Computed values

Ga2Te2Se (Cm); PET-OMAD-S+D3(BJ) (machine-learned potential); highest Gamma-point phonon wavenumber of the calculated cell: 259.0 cm⁻¹